r2SCAN+rVV10 run on N on Se's site in free-standing monolayer WSe2 (2H) under 4% biaxial tension (remark: not checked against measurements) finished: E_form (neutral, N₂(g) and Se(s) reservoirs) = 1.53 eV